Computed values

Calculations on C$_{5}$H$_{8}$F$_{4}$N$_{2}$O (space group C2/c) (+1.5% biaxial strain parallel to (001), zero out-of-plane strain) with r²SCAN+rVV10 yield a theoretical lowest direct band-gap energy E$_{dir}$ of 4.868 eV.
Calculations on Zn$_{2}$LaAuTe$_{4}$ (space group P2/m) (under 1 GPa) with HSE06 hybrid DFT (remark: doubtful) yield a theoretical lowest direct band-gap energy E$_{dir}$ of 0.311 eV.
Calculations on ordered TiSi$_{0.5}$Ge$_{0.5}$O$_{4}$ (space group I-4m2) (keeping the Zr$_{2}$SiGeO$_{8}$ lattice) with ωB97X yield a theoretical lowest direct band-gap energy E$_{dir}$ of 8.936 eV and a median of the optical transition energies of 12.52 eV.
With QSGW, we obtain for SrPbTeO$_{6}$ (space group P312) a theoretical lowest direct band-gap energy E$_{dir}$ of 5.032 eV.
As measured, unstrained CdSiP2 (chalcopyrite, I-42d) has a smallest direct gap of 2.71 eV (90 K, thermoreflectance) and a hole mass of 0.7 m_e. Calculations on chalcopyrite CdSiP$_{2}$ (-1.5% equibiaxial strain in (001)) with HSE06 hybrid DFT yield a theoretical lowest direct band-gap energy E$_{dir}$ of 2.172 eV, a directional harmonic mean hole mass ⟨1/m$_{h}$*⟩⁻¹ of 0.326 m_e, an energy relative to the unstrained structure of 3.368 meV per atom and an avg. in-plane stress (+ = tension) of -1.724 GPa.
Calculations on C3ClN (space group P21/m) (at 4.5 GPa) with DSH yield a theoretical lowest direct band-gap energy E$_{dir}$ of 5.626 eV.
With DD-RSH-CAM, we obtain for MgHfTiO5 (space group Cmc21) a theoretical lowest direct band-gap energy E$_{dir}$ of 6.652 eV.
Calculations on cubic CsPbCl3 (space group Pm-3m) (+1% biaxial strain in the (001) plane, other dimensions held) with DFT (PBEsol) yield a theoretical lowest direct band-gap energy E$_{dir}$ of 1.889 eV.
Calculations on Pb$_{4}$CaTe$_{5}$ (space group R-3m) with GW (G₀W₀@HSE06) yield a theoretical lowest direct band-gap energy E$_{dir}$ of 1.433 eV.
Calculations on As$_{2}$S$_{2}$Se (space group R3m) (-0.5% equibiaxial strain in (0001)) with r²SCAN+D3(BJ) yield a theoretical lowest direct band-gap energy E$_{dir}$ of 0.909 eV.
With HSE06 hybrid DFT, we obtain for AgAu$_{3}$Hg$_{4}$S$_{4}$ (space group P-1) (+1.5% equibiaxial strain in (100)) a theoretical lowest direct band-gap energy E$_{dir}$ of 1.939 eV, an energy relative to the unstrained structure of 1.224 meV per atom and an avg. in-plane stress (+ = tension) of 0.511 GPa.
Calculations on SnPbGe$_{4}$Si$_{10}$ (space group Amm2) (+1.5% equibiaxial strain in (010)) with GW (G₀W₀@r²SCAN) yield a theoretical lowest direct band-gap energy E$_{dir}$ of 0.902 eV.